Ru6Pt [R-3m], (11-20) surface, 4.0 Å film by r²SCAN-L => workfunction 4.5 eV
MoCo6Al [P-6m2, No. 187], substitutional Mn impurity at the Co site (Mn_Co) (site 2 of 2), 1 in 18 by PBEsol => ΔE_sub 0.1 eV